Within HSE03, Tl₂HfBr₂I₄ (No. 12) is found to have a calculated E_g^dir of 2.858 eV.
A (110) slab of Co₄NiAl₅ intermetallic (No. 123) (film thickness 8.0 Å) was studied in SG4, where its N(E) within ~0.2 eV of E_F equals 0.644 states/eV per atom.
V_Sc[0] (site 1 of 2) in scandium palladium silver oxide (Sc₃PdAg₃O₈) (No. 12) (30-atom cell, chemical potentials of the pure elements) was studied in DFT (LDA) (remark: doubtful: it includes the strain energy of another functional's geometry), where its E_f equals 12.7 eV.
Within DFT-r2SCAN, TiAu₈ intermetallic (No. 139) is found to have a cell volume per atom of 17 A^3/atom.
Within DFT-PBEsol, a neutral Bi interstitial in Ti6Bi2N (P-3m1) (27-atom cell, from the pure elements) is found to have an E_f of 4.7 eV.
Within DFT-r2SCAN, a (112̄0) slab of RhCo₃Ni₂ intermetallic (No. 156) (film thickness 6.3 Å) is found to have an E_surf of 2.3 J/m^2.
copper mercury aluminum sulfide (CuHg₂AlS₄) (No. 82) was studied in DFT-HSE06, where its cell parameter a equals 5.632 angstrom, its c lattice constant equals 11.08 angstrom, its ρ_calc equals 5.857 g/cc, its mean NN distance equals 2.350 angstrom and its average distance from Hg to its 4 nearest neighbors equals 2.566 angstrom.
Within HISS, a (110) slab of gadolinium copper oxide (Gd₃CuO₆) (No. 2) (film thickness 5.9 Å) (remark: doubtful: the cells may differ in a second way, such as a distortion that only some of them made, so their differences needn't come from the stated change) is found to have a CBM depth below vacuum of 4.1 eV.
Within HISS+SOC, Zn3SSe2 (I-4m2) is found to have a calculated E_g^dir of 2.893 eV.
Sr₂Ca₂SbBiO(100) (No. 107) (film thickness 9.5 Å) was studied in r²SCAN+rVV10, where its E_surf equals 1.0 J/m^2.
Within DFT-PBEsol, the (100) surface of RhPt2Zn (I4/mmm) (7.7 Å film) is found to have a total magnetic moment per atom of 0.0 μB/atom.
Within DFT (LDA), FrPbCO3F (P-6m2) (remark: doubtful) is found to have a hole effective mass (harmonic mean over directions) of 0.961 m_0.